Simulation summary

Cmcm NiB(010) on R3m Sb2TeSe2(0001)
functional: r2SCAN+rVV10
shortest interatomic distance across the interface: 2.58 angstrom